Calculated properties

At the PET-OMat-S (machine-learned potential) level, Hg₄CdSe₃Te₂ (Imm2) shows a minimum optical phonon frequency ω_min at the Γ point (imaginary modes negative) of 18.75 cm⁻¹. At the PBEsol+DMFT level, Mo₂WTa (P4/mmm) shows a highest long-lived on-site d-electron moment in the paramagnetic (PM) phase of 0.076 Bohr magnetons, an instantaneous d-shell moment (maximum over sites) of 1.722 Bohr magnetons and a ratio of the quasiparticle effective mass to the band mass of 1.059. At the DFT (LDA) level, I_Se in CdAg₂SiS₃Se (Cm) (substitution level 1/4) shows a calculated largest energy gap near the Fermi level of 0.644 eV and a calculated occupied-unoccupied gap of 0.000 eV. At the DFT-r2SCAN level, the (11-20) face of ReZnF₆ (R-3) (film 10.3 angstroms in thickness) shows a surface energy of 0.78 J/m^2.